## ScPd2Al (P4/mmm)
r2SCAN results
absorption cross section per unit volume of a small sphere in water from 400 to 700 nm: 27 μm²/μm³
absorption cross section per unit volume of a small sphere in water from 700 to 1350 nm: 5.7 μm²/μm³

## TiW2AlC2 (P63/mmc)
r2SCAN results
absorption cross section per unit volume of a small sphere in water from 400 to 700 nm: 11 μm²/μm³
absorption cross section per unit volume of a small sphere in water from 700 to 1350 nm: 5.4 μm²/μm³

## Mg2Ni3In2 (R3m)
r2SCAN results
absorption cross section per unit volume of a small sphere in water from 400 to 700 nm: 22 μm²/μm³
absorption cross section per unit volume of a small sphere in water from 700 to 1350 nm: 4.9 μm²/μm³

## Y2Ir2Ga3 (No. 12)
r2SCAN results
absorption cross section per unit volume of a small sphere in water from 400 to 700 nm: 16 μm²/μm³
absorption cross section per unit volume of a small sphere in water from 700 to 1350 nm: 6.0 μm²/μm³

## CaRhGa4 (Pmma)
r2SCAN results
absorption cross section per unit volume of a small sphere in water from 400 to 700 nm: 11 μm²/μm³
absorption cross section per unit volume of a small sphere in water from 700 to 1350 nm: 4.0 μm²/μm³

## Sc3C2 (No. 166)
r2SCAN+rVV10 results
absorption cross section per unit volume of a small sphere in water from 400 to 700 nm: 14 μm²/μm³
absorption cross section per unit volume of a small sphere in water from 700 to 1350 nm: 4.5 μm²/μm³

## AuNb2S6 (No. 12)
r2SCAN+rVV10 results
absorption cross section per unit volume of a small sphere in water from 400 to 700 nm: 8.0 μm²/μm³
absorption cross section per unit volume of a small sphere in water from 700 to 1350 nm: 6.2 μm²/μm³

## Hf2PdAl2 (No. 127)
r2SCAN results
absorption cross section per unit volume of a small sphere in water from 400 to 700 nm: 13 μm²/μm³
absorption cross section per unit volume of a small sphere in water from 700 to 1350 nm: 4.5 μm²/μm³

## Hf3Rh2Pd2 (No. 12)
r2SCAN results
absorption cross section per unit volume of a small sphere in water from 400 to 700 nm: 12 μm²/μm³
absorption cross section per unit volume of a small sphere in water from 700 to 1350 nm: 5.4 μm²/μm³

## RuCuZn2 (No. 225)
r2SCAN results
absorption cross section per unit volume of a small sphere in water from 400 to 700 nm: 20 μm²/μm³
absorption cross section per unit volume of a small sphere in water from 700 to 1350 nm: 6.3 μm²/μm³

## Mg2TiRh4Sn (No. 123)
r2SCAN results
absorption cross section per unit volume of a small sphere in water from 400 to 700 nm: 12 μm²/μm³
absorption cross section per unit volume of a small sphere in water from 700 to 1350 nm: 5.0 μm²/μm³

## Zr5Si3Bi (No. 193)
r2SCAN results
absorption cross section per unit volume of a small sphere in water from 400 to 700 nm: 12 μm²/μm³
absorption cross section per unit volume of a small sphere in water from 700 to 1350 nm: 4.3 μm²/μm³

## Gd2PdSi3 (No. 191)
r2SCAN results
absorption cross section per unit volume of a small sphere in water from 400 to 700 nm: 13 μm²/μm³
absorption cross section per unit volume of a small sphere in water from 700 to 1350 nm: 5.7 μm²/μm³

## AgCuAs2Se4 (No. 42)
r2SCAN+rVV10 results
absorption cross section per unit volume of a small sphere in water from 400 to 700 nm: 20 μm²/μm³
absorption cross section per unit volume of a small sphere in water from 700 to 1350 nm: 4.2 μm²/μm³

## ZrAgAl2 (P4/mmm)
r2SCAN results
absorption cross section per unit volume of a small sphere in water from 400 to 700 nm: 14 μm²/μm³
absorption cross section per unit volume of a small sphere in water from 700 to 1350 nm: 7.7 μm²/μm³

## Ba2PtSb3 (No. 69)
r2SCAN+rVV10 results
absorption cross section per unit volume of a small sphere in water from 400 to 700 nm: 14 μm²/μm³
absorption cross section per unit volume of a small sphere in water from 700 to 1350 nm: 4.9 μm²/μm³

## SrPt3 (No. 166)
r2SCAN results
absorption cross section per unit volume of a small sphere in water from 400 to 700 nm: 18 μm²/μm³
absorption cross section per unit volume of a small sphere in water from 700 to 1350 nm: 4.0 μm²/μm³

## FeAl2B2 (P4/mbm)
r2SCAN results
absorption cross section per unit volume of a small sphere in water from 400 to 700 nm: 10 μm²/μm³
absorption cross section per unit volume of a small sphere in water from 700 to 1350 nm: 5.7 μm²/μm³

## MgNbCo2 (No. 225)
r2SCAN results
absorption cross section per unit volume of a small sphere in water from 400 to 700 nm: 9.6 μm²/μm³
absorption cross section per unit volume of a small sphere in water from 700 to 1350 nm: 3.4 μm²/μm³

## Mg3Ag7Ga2 (No. 139)
r2SCAN results
absorption cross section per unit volume of a small sphere in water from 400 to 700 nm: 18 μm²/μm³
absorption cross section per unit volume of a small sphere in water from 700 to 1350 nm: 2.7 μm²/μm³

## La2ScGa (No. 11)
r2SCAN results
absorption cross section per unit volume of a small sphere in water from 400 to 700 nm: 15 μm²/μm³
absorption cross section per unit volume of a small sphere in water from 700 to 1350 nm: 4.2 μm²/μm³

## ScCoRu2C (No. 123)
r2SCAN results
absorption cross section per unit volume of a small sphere in water from 400 to 700 nm: 8.8 μm²/μm³
absorption cross section per unit volume of a small sphere in water from 700 to 1350 nm: 4.3 μm²/μm³

## Mg2AlSi (No. 11)
r2SCAN results
absorption cross section per unit volume of a small sphere in water from 400 to 700 nm: 8.1 μm²/μm³
absorption cross section per unit volume of a small sphere in water from 700 to 1350 nm: 3.8 μm²/μm³

## Ga6Ge5 (No. 167)
r2SCAN results
absorption cross section per unit volume of a small sphere in water from 400 to 700 nm: 6.6 μm²/μm³
absorption cross section per unit volume of a small sphere in water from 700 to 1350 nm: 1.4 μm²/μm³